Np$_{3}$RbO$_{8}$ [Cm, #8] by r2SCAN -> ΔE$_{f}$ -3.09 eV/atom
Sn$_{2}$ZnBa [P4/nmm, #129] by r2SCAN -> ΔE$_{f}$ -0.38 eV/atom
TaPO$_{2}$N$_{2}$ [Fdd2, #43] by r2SCAN+rVV10 -> ΔE$_{f}$ -1.83 eV/atom
BeIr$_{2}$USi [P4/nmm, #129] by r2SCAN -> ΔE$_{f}$ -0.77 eV/atom
Ta$_{2}$SnO$_{5}$Cl$_{2}$ [I4/mmm, #139] by r2SCAN+rVV10 -> ΔE$_{f}$ -2.38 eV/atom
CuAgCl$_{4}$ [P2/c, #13] by r2SCAN+D4 -> ΔE$_{f}$ -0.59 eV/atom
H$_{3}$IO$_{2}$ [P1, #1] by r2SCAN+D4 -> ΔE$_{f}$ -0.74 eV/atom
Au$_{2}$NbMg [Fm$\bar{3}$m, #225] by r2SCAN -> ΔE$_{f}$ -0.21 eV/atom
fluorite-type strontium fluoride by r2SCAN0 -> ΔE$_{f}$ -4.32 eV/atom; vs experiment: formation enthalpy -1216 kJ/mol (298 K)
Co$_{3}$Fe$_{3}$Si$_{2}$ [P$\bar{4}$m2, #115] by r2SCAN+rVV10 -> ΔE$_{f}$ -0.40 eV/atom
GdAsTe [P-62m] by PBE -> ΔE$_{f}$ -0.81 eV/atom
MnK$_{4}$N$_{3}$ [C2/m, #12] by r2SCAN -> ΔE$_{f}$ -0.26 eV/atom